formula, system, theory, remark, result
the gas-phase dissociative electron attachment e⁻ + VOF → VF + O⁻, -, B2GP-PLYP-D3(BJ)//ωB97X-D3(BJ), not checked against measurements, thermochemical threshold energy at 0 K 5.25 eV
tetragonal (P42/nmc) ZrO2 with Sc on 12.5% of the cation sites and Ta on 12.5% of the cation sites, "stress-free, one quasi-random Zr24Sc4Ta4O64 cell", r2SCAN+rVV10, -, effective coordination number of O 3.1; mean bond length of O 2.121 Å